According to r2SCAN with half a core hole, an O atom (neighbours Zn at 2.02 Å (which has 4 O), In at 2.06 Å (5 O), In at 2.16 Å (4 O), In at 2.24 Å (6 O)) in a-InZnO (In:Zn = 2:1) (defect-free, quenched sample 1, 1 eV broadening, energy scale calibrated to ZnO's measured peak) (remark: such values missed their lab check; a learned potential made the glass) has an O K-edge absorption onset at a cross section of 0.25 Mb of 531.51 eV, an absorption-weighted mean photon energy ⟨E⟩ at the O K edge from 528 to 548 eV of 538.58 eV, an O K-edge XAS peak position (1st of 3 peaks) of 533.7 eV, an O K-edge photoabsorption peak location (no. 2 of 3) of 537.3 eV and an energy of the 3rd of 3 peaks in the O K-edge XAS spectrum of 539.0 eV.